Computed values

RuVO$_4$ (space group Cmmm) was studied in DFT-PBE, where its unit cell dimension a equals 6.578 angstrom, its lattice parameter b equals 6.673 angstrom, its c equals 2.797 angstrom, its D$_{calc}$ equals 5.843 g/cm³, its mean nearest-neighbour (NN) spacing equals 1.922 angstrom and its minimum first-shell distance around V equals 1.907 angstrom.
AlGa$_5$P$_3$As$_3$ (space group Cm) was studied in DFT-PBEsol, where its unit cell dimension a equals 17.08 angstrom, its lattice parameter b equals 3.929 angstrom, its c equals 7.862 angstrom, its D$_{calc}$ equals 4.484 g/cm³, its mean nearest-neighbour (NN) spacing equals 2.382 angstrom and its angle β between the conventional lattice vectors a and c equals 103.3 °.
GaAuCl$_4$ (space group C2/m) was studied in PBE+D3(BJ), where its unit cell dimension a equals 11.65 angstrom, its lattice parameter b equals 3.555 angstrom, its c equals 6.960 angstrom, its D$_{calc}$ equals 4.824 g/cm³, its mean nearest-neighbour (NN) spacing equals 2.440 angstrom and its angle β between the conventional lattice vectors a and c equals 102.7 °.
Within DFT-r2SCAN, InAlSc$_2$Y$_2$N$_6$ (space group P2/m) is found to have a unit cell dimension a of 5.677 angstrom, a lattice parameter b of 3.296 angstrom, a c of 7.911 angstrom, a D$_{calc}$ of 5.537 g/cm³, a mean nearest-neighbour (NN) spacing of 2.265 angstrom and an angle β between the conventional lattice vectors a and c of 90.28 °.
FeBNP (space group P-6m2) was studied in rev-vdW-DF2 (remark: not the ground state), where its unit cell dimension a equals 3.152 angstrom, its c equals 5.455 angstrom, its D$_{calc}$ equals 3.949 g/cm³ and its mean nearest-neighbour (NN) spacing equals 1.820 angstrom.
Within DFT-PBE, AlCu$_2$Ni (space group Cmmm) is found to have a unit cell dimension a of 5.084 angstrom, a lattice parameter b of 7.131 angstrom, a c of 2.716 angstrom, a D$_{calc}$ of 7.176 g/cm³, a mean nearest-neighbour (NN) spacing of 2.542 angstrom and a minimum first-shell distance around Al of 2.542 angstrom.
Within DFT-PBEsol, layered perovskite Sr2MoO4 (space group I4/mmm) is found to have a unit cell dimension a of 3.873 angstrom, a c of 12.80 angstrom, a D$_{calc}$ of 5.798 g/cm³ and a mean nearest-neighbour (NN) spacing of 2.114 angstrom. When it is measured, a = 3.92, c = 12.84 Å (K2MgF4 type).
Mg3ZnO4 (space group R3m) (+1% biaxial strain in the (0001) plane) was studied in DFT-PBE, where its unit cell dimension a equals 3.037 angstrom, its c equals 60.02 angstrom, its D$_{calc}$ equals 4.204 g/cm³, its mean nearest-neighbour (NN) spacing equals 2.142 angstrom, its minimum first-shell distance around Zn equals 2.160 angstrom and its distance from zinc to the furthest atom in its first coordination sphere equals 2.171 angstrom.
Within DFT-PBEsol, In$_3$O$_4$Br (space group P4/mmm) (at 4 GPa) is found to have a unit cell dimension a of 3.802 angstrom, a c of 8.227 angstrom, a D$_{calc}$ of 6.821 g/cm³, a mean nearest-neighbour (NN) spacing of 2.259 angstrom, a minimum first-shell distance around Br of 3.346 angstrom and a distance from bromine to the furthest atom in its first coordination sphere of 4.114 angstrom.
Within rev-vdW-DF2, PbSi$_4$C$_4$Sn (space group P3m1) (+1.6% biaxial strain in the (0001) plane) is found to have a unit cell dimension a of 3.251 angstrom, a c of 16.80 angstrom, a D$_{calc}$ of 5.252 g/cm³, a mean nearest-neighbour (NN) spacing of 2.009 angstrom, a minimum first-shell distance around Sn of 2.097 angstrom and a distance from tin to the furthest atom in its first coordination sphere of 2.219 angstrom.
A sheet of TiBr2 (+1.2% uniaxial strain along a shortest lattice vector) was studied in DFT-r2SCAN, where its unit cell dimension a equals 3.469 angstrom, its lattice parameter b equals 6.190 angstrom, its mean nearest-neighbour (NN) spacing equals 2.601 angstrom, its thickness t measured between outermost atomic centres equals 3.775 angstrom, its minimum first-shell distance around Br equals 2.576 angstrom and its distance from bromine to the furthest atom in its first coordination sphere equals 2.847 angstrom.
Sc$_2$YN$_3$ (space group C2/m) was studied in DFT-PBE, where its unit cell dimension a equals 5.699 angstrom, its lattice parameter b equals 9.875 angstrom, its c equals 5.693 angstrom, its D$_{calc}$ equals 4.856 g/cm³, its mean nearest-neighbour (NN) spacing equals 2.287 angstrom and its angle β between the conventional lattice vectors a and c equals 109.5 °.
Within DFT-r2SCAN, SnSi$_2$Ge$_3$ (space group Cc) (+0.75% biaxial strain in the (001) plane) is found to have a unit cell dimension a of 7.059 angstrom, a lattice parameter b of 12.25 angstrom, a c of 6.985 angstrom, a D$_{calc}$ of 4.579 g/cm³, a mean nearest-neighbour (NN) spacing of 2.442 angstrom and a minimum first-shell distance around Sn of 2.604 angstrom.
Within DFT-PBEsol, Cu2ZnSnS4 (space group I-4) (-3% uniaxial strain along [001]) is found to have a unit cell dimension a of 5.441 angstrom, a c of 10.44 angstrom, a D$_{calc}$ of 4.723 g/cm³, a mean nearest-neighbour (NN) spacing of 2.298 angstrom, a minimum first-shell distance around Sn of 2.440 angstrom and a distance from tin to the furthest atom in its first coordination sphere of 2.440 angstrom. When unstrained Cu2ZnSnS4 (tetragonal, I-4) is measured, a = 5.427 Å and the density is 4.61 g/cm³.
Ti2MoCu3 (space group P3m1) (at 15 GPa) was studied in DFT-PBEsol, where its unit cell dimension a equals 2.587 angstrom, its c equals 13.14 angstrom, its D$_{calc}$ equals 8.331 g/cm³ and its mean nearest-neighbour (NN) spacing equals 2.552 angstrom.
Re$_2$GaCsO$_6$ (space group P4/mmm) was studied in DFT-PBEsol, where its unit cell dimension a equals 5.916 angstrom, its c equals 3.774 angstrom, its D$_{calc}$ equals 8.434 g/cm³, its mean nearest-neighbour (NN) spacing equals 1.985 angstrom, its minimum first-shell distance around O equals 1.869 angstrom and its distance from oxygen to the furthest atom in its first coordination sphere equals 2.104 angstrom.